We ran DFT (r2SCAN) on the (110) surface of In2GaTe3 in I4/mmm (12.1 Å film) (remark: doubtful) and found that its electronic density of states near the Fermi level (within about 0.2 eV) is 0.377 states/eV per atom.